Calculations on orthorhombic SnSi11 (space group C222, #21) (-1.6% equibiaxial strain in (001)) with PBEsol yield a cell volume per atom of 15.7 Å³/atom. With PBE, we obtain for monoclinic PbBi (space group C2/m, #12) (+0.8% equibiaxial strain in (001)) a cell volume per atom of 35.0 Å³/atom.